Calculations on FrYSe2 (R-3m) (under uniaxial strain of +0.8% in the [11-20] direction) with HSE06 yield a calculated bandgap of 2.67 eV.
Calculations on NaCdPO4 (I-4) (-1.5% biaxial strain in the (100) plane) with LDA yield a calculated min. direct gap of 3.827 eV.